With r2SCAN+rVV10, we obtain for an isolated Co adatom on Cu(100) under 3% biaxial compressive strain a shortest distance to an Cu atom at the most stable adsorption site of 2.41 Å, an adsorption height at the most stable site, measured from the clean surface's topmost atom of 1.68 Å, a q_Bader at the most stable adsorption site of 0.16 e and an absolute value of the Hirshfeld-projected spin moment on the adatom, most stable site of 2.13 Bohr magnetons.